Computed values

Calculations on CoKSe2 (R3m) with hybrid DFT (HSE06) yield an E_f of -0.71 eV atom⁻¹.

Calculations on CdPb3Se4 (C2/m) (under biaxial strain of -2.25% in the (010) plane, other dimensions fixed) with GFN1-xTB (tight binding) yield a strain-induced change in total energy of 14.00 meV per atom and a direction-averaged in-plane stress σ_ip (positive for tension) of -4.133 GPa.

Calculations on Au5Ni (Cmmm) with DFT (PBEsol) yield a θ_D from elastic constants of 164.2 K.

With PET-OMAD-S (machine-learned potential), we obtain for AlCa2SiZn2 (P-6m2) a K_0 of 46 GPa.

With DFT (r2SCAN), we obtain for GaTiO (P4/nmm) an average volume per atom of 14.0 A^3/atom.

Calculations on In2OTi6 (P4/mmm) with MACE-MPA-0 (machine-learned potential) yield a single-crystal elastic constant C44 of 84.00 GPa and a ν_H of 0.321.

With hybrid DFT (HSE06), we obtain for Al5As3Se3 (Pmm2) an E_f of -0.79 eV atom⁻¹.

With MS-PBEl, we obtain for CrGe (P213) (+1.5% biaxial strain in the (001) plane) a net magnetization of 0.94 μ_B/atom.